We ran r²SCAN on an In atom (bonded to 6 O; 2.58 Å from the defect) at interstitial H (charge +1; as a hydroxyl; nearest metals Zn at 2.3 Å, In at 2.6 Å, Ga at 2.6 Å, Zn at 2.7 Å and In at 3.0 Å) in non-crystalline InGaZnO4 formed by cooling at 270 kelvin per picosecond (remark: not checked against measurements; a learned potential made the glass; without the cell's charged background, about 0.2 eV higher per unit of positive charge; with the core hole its sign may differ) and found that its initial-state In 1s binding-energy shift (relative to its element's mean in the defect-free film) is 0.00 eV and its initial-state In 1s binding-energy shift (relative to the same atom without the defect) is 0.05 eV.